First-principles data

Compound; Case; Theory; Remark; Binding energy per interface between layers [meV/Å²]
5L WS2 with AbA/CaC/BcB/CbC/BcB stacking; stacking listed bottom to top, anions in uppercase; rev-vdW-DF2; "not checked against measurements; this method probably binds layers somewhat too strongly"; 22.71